F-terminated amorphous HfO2 (6.7 F nm⁻²), surface Hf atom (bonded to 3 O and 3 F, and to Cl of the adsorbate; 2.7 Å below the adsorbate-free surface's top heavy atom) beside reacted Si2Cl6 (split into Cl5FSi2 (with F from the slab, on Hf) and Cl (on Hf)), adsorption density 0.84 nm⁻²; r2SCAN+rVV10 (remark: one small patch, and a learned potential made the glass; the surface is metastable, as it has a lower form; other products may be lower); shortest Hf–O bond length: 1.97 Å; Hf-O bond length (max): 2.01 Å; shortest Hf–F bond length: 2.19 Å; Hf-F bond length (max): 2.29 Å; length of the Hf-Cl bond to the adsorbed species: 2.76 Å